Simulation summary

A (110)-oriented surface of tetragonal TaPd2Zn [P4/mmm] (6.0 Å thick film) was studied in HSE06, where its calculated electronic band gap equals 0.00 eV.

Within r2SCAN+D3(BJ)-ATM, the point defect Sb_Ge in tetragonal Sc2V2GeSi [P4mm] (site fraction 1/4) is found to have a density of states N(E) averaged over approximately E_F ± 0.4 eV of 0.615 states/eV per atom, a spin polarization near the Fermi level of 2.87 %, a net μ_spin per cell of 4.851 μB and a maximum local spin moment of 0.280 μB.